Q: What does detailed balance with unit sticking on r2SCAN+rVV10//rev-vdW-DF2 give for Al(CH3CH(CH2)CH3)2(iPr-amd) adsorbed on Al/Cu-terminated η2-CuAl(001) (axes b < c < a) (iPr-amd: N,N'-diisopropylacetamidinate) (remark: the same calculation in rev-vdW-DF2 missed its lab check on binding energies; some starts fell apart, so it may be short-lived)?
A: The log₁₀ of the desorption rate coefficient in s⁻¹ at 200 °C is 6.9, the log₁₀ of the desorption rate coefficient in s⁻¹ at 300 °C is 9.5 and the log₁₀ of the desorption rate coefficient in s⁻¹ at 400 °C is 11.3.

Task: estimate the detailed balance with unit sticking on RPBE//rev-vdW-DF2 result for F atom adsorbed on the Al/Ru-terminated (110) surface of RuAl (remark: the same calculation in rev-vdW-DF2 missed its lab check on binding energies).
Answer: log₁₀ of the desorption rate coefficient in s⁻¹ at 200 °C -29.8, log₁₀ of the desorption rate coefficient in s⁻¹ at 300 °C -22.2 and log₁₀ of the desorption rate coefficient in s⁻¹ at 400 °C -16.8

Task: estimate the detailed balance with unit sticking on r2SCAN+rVV10//rev-vdW-DF2 result for CH3CH2CH3* on Al-terminated D0₂₃ (tI16) ZrAl3(110) (remark: the same calculation in rev-vdW-DF2 missed its lab check on binding energies).
Answer: log₁₀ of the desorption rate coefficient in s⁻¹ at 200 °C 12.4, log₁₀ of the desorption rate coefficient in s⁻¹ at 300 °C 12.8 and log₁₀ of the desorption rate coefficient in s⁻¹ at 400 °C 13.0

Task: estimate the detailed balance with unit sticking on r2SCAN+rVV10//rev-vdW-DF2 result for Mo(321) with adsorbed Mo(C6H6)2 (remark: the same calculation in rev-vdW-DF2 missed its lab check on binding energies; an adsorbate's ring lies on the surface, and has nearly left its metal).
Answer: log₁₀ of the desorption rate coefficient in s⁻¹ at 200 °C -46.6, log₁₀ of the desorption rate coefficient in s⁻¹ at 300 °C -35.5 and log₁₀ of the desorption rate coefficient in s⁻¹ at 400 °C -27.7

Q: What does detailed balance with unit sticking on rev-vdW-DF2 give for N2 adsorbed on Al-terminated NiAl(100) (remark: this method missed its lab check on binding energies)?
A: The log₁₀ of the desorption rate coefficient in s⁻¹ at 200 °C is 6.3, the log₁₀ of the desorption rate coefficient in s⁻¹ at 300 °C is 8.1 and the log₁₀ of the desorption rate coefficient in s⁻¹ at 400 °C is 9.3.

Q: What does detailed balance with unit sticking on r2SCAN+rVV10//rev-vdW-DF2 give for SiI2(ads) on HfSi(210) (Si-term., b < c < a) (remark: the same calculation in rev-vdW-DF2 missed its lab check on binding energies)?
A: The log₁₀ of the desorption rate coefficient in s⁻¹ at 200 °C is -18.7, the log₁₀ of the desorption rate coefficient in s⁻¹ at 300 °C is -12.5 and the log₁₀ of the desorption rate coefficient in s⁻¹ at 400 °C is -8.2.

Q: What does detailed balance with unit sticking on rev-vdW-DF2 give for Rh(100) with adsorbed CHCCHCHCCH (remark: this method missed its lab check on binding energies)?
A: The log₁₀ of the desorption rate coefficient in s⁻¹ at 200 °C is -50.0, the log₁₀ of the desorption rate coefficient in s⁻¹ at 300 °C is -37.6 and the log₁₀ of the desorption rate coefficient in s⁻¹ at 400 °C is -29.0.